DFT results

CaGeO3 (Cmcm, orthorhombic) | HSE06 | computed Eg (direct): 4.567 eV
lead titanium tin oxide PbTi2SnO6 (Amm2, orthorhombic) | PBEsol | vt (polycrystal): 2.483 km/s | ΘD (elastic): 348.8 K
Mg-Zn-In compound Mg3Zn2In (P4/mmm, tetragonal) | HSE06 | computed electronic band gap: 0.0 eV
ordered Sn0.375Si0.125Ge0.5 (Cm, monoclinic), uniaxial [001] strain of -1.5% | HSE06 | N(E) within ~0.2 eV of EF: 0.036 states/eV per atom | strain energy per atom: 1.697 meV atom⁻¹ | uniaxial stress σ (positive in tension): -1.367 GPa
ordered In0.5Al1.5O3 (Cm, monoclinic) | r2SCAN+rVV10 | formation energy per atom: -2.9 eV atom⁻¹
Zn2SeSF2 (P1, triclinic) | r²SCAN | ω_max(Γ) of the simulation cell: 517.1 1/cm | ZnSeF–ZnSF mixing energy (C2 endmembers as reference): 2.833 meV atom⁻¹
Ag4S3O3 (P1, triclinic) | HSE06 (remark: doubtful: it includes the strain energy of another functional's geometry) | Ag2O3–Ag2S3 mixing energy (Fdd2 endmembers as reference): 48.65 meV atom⁻¹
Ta2NbWMo2 (Cmmm) | optPBE-vdW | volume: 17 Å^3/atom
SnPb3STeSe2 (Pmm2, orthorhombic) | SOGGA11 | volume: 28 Å^3/atom
Li2GeSe3 (Imm2, orthorhombic), (001)-plane biaxial strain: -1% | r²SCAN | volume: 23 Å^3/atom
zirconium titanium boride ZrTi2B6 (R-3m, rhombohedral) | RPA@r2SCAN | formation energy per atom: -1.0 eV atom⁻¹
WZrS2Se2 (P3m1, trigonal) | GFN1-xTB (tight binding) (remark: doubtful: it relaxed to a cell whose proportions differ from the given one's by over 8%) | volume: 20 Å^3/atom
VNb3C2N2 (P4/mmm, tetragonal) | r2SCAN+SOC | volume: 11 Å^3/atom
Pt-Ag compound Pt4Ag (R-3m, rhombohedral) | r²SCAN | N(E) within ~0.2 eV of EF: 1.231 states/eV per atom
Ca-Ag-Y compound Ca2AgY (P4mm, tetragonal) | PBEsol | ⟨ρλ⟩ (orientational average): 21.77 10⁻¹⁶ Ω m² | basal-plane resistivity scaling figure of merit (ρ0λ): 25.19 10⁻¹⁶ Ω m² | ν_VRH: 0.262 | aggregate compressional wave velocity VP: 3.836 km/s | vt (polycrystal): 2.178 km/s | ΘD (elastic): 230.1 K
Li-Pt-Ga compound LiPtGa (P63/mmc, hexagonal), fixed ZrPtGa cell | HSE06 | lowest zone-center optical phonon frequency (negative if imaginary): -81.23 1/cm
Ni-Pt-Cu compound NiPt2Cu (Pmmm, orthorhombic) | HSE06 | volume: 14 Å^3/atom
indium copper gallium oxide In2CuGa3O6 (C2/m, monoclinic), (001)-plane biaxial strain: +3% | PBEsol+DMFT | maximum long-time d-shell magnetic moment in the paramagnetic phase: 0.014 μ_B | largest unscreened (instantaneous) d-shell local moment: 0.309 μ_B | mass enhancement m*/m: 1.001
Ca2SeH2 (I4/mmm, tetragonal) | LDA | ΘD (elastic): 420.7 K
lithium zinc gallium selenide LiZn2GaSe4 (I-42m, tetragonal) | r²SCAN | directionally averaged hole effective mass (harmonic mean): 0.421 m_0
PdInSn (F-43m) | rev-vdW-DF2 | formation energy per atom: -0.4 eV atom⁻¹
zirconium aluminum carbide Zr2AlC (R-3m, rhombohedral) | PET-MAD-S 1.6 (machine-learned potential) | formation energy per atom: -0.8 eV atom⁻¹
C2BiO3 (C2/m, monoclinic), (100)-plane biaxial strain: -0.8% | G0W0+BSE | Eb^exc of the direct-exciton ground state: 1.565 eV | n_BSE(589 nm): 2.178
Nb6C3N (R3, rhombohedral) | LDA | N(E) within ~0.2 eV of EF: 0.543 states/eV per atom